DFT results

Q: What does rev-vdW-DF2 give for the loss of one Cl atom from adsorbed SiCl₃CH₃ to the Ru(0001) surface, leaving SiCl₂CH₃* and Cl* (remark: this method missed its lab check)?
A: The barrier height from the adsorbed reactant to the transition state is 0.43 eV and the apparent activation barrier, referenced to the gas-phase reactant is -0.23 eV.

Q: What does r2SCAN+rVV10//rev-vdW-DF2 give for the reaction CH3CH2CH3* → CH3CH2CH2* + H* on Mo(110) (remark: the same calculation in rev-vdW-DF2 missed its lab check)?
A: The barrier height from the adsorbed reactant to the transition state is 0.70 eV and the apparent activation barrier, referenced to the gas-phase reactant is 0.24 eV.